At the PBEsol on rescaled r²SCAN geometries level, the point defect V_N× in Ta2N (#162) (most favorable of the nonequivalent N sites, with pure N as the reference for the removed atom) (remark: not checked against measurements) shows an E_f of 3.45 eV.

According to transition-state theory on optB88-vdW//r²SCAN+rVV10, (cyclopentadienyl)tris(dimethylamido)hafnium adsorbed on a full inhibitor layer of butanethiol (bound by BuSH → C4H9S* + ½ H2; 5.7 per nm²), less one molecule per cell, on bare Ru(0001) (1.57 nm² cell, gas at 10 Pa) (remark: not checked against measurements; with estimated vibrations) has a log₁₀ of the equilibrium fractional surface coverage of the undissociated molecule at 250 °C, reactions excluded of -7.2.